Computed values

When chromium(II) phosphide in No. 127 is calculated with PBEsol, the net moment is 0.47 μB/atom.

When magnesium acetylide in No. 136 is calculated with GW (G0W0@r²SCAN), the calculated smallest direct gap is 5.022 eV.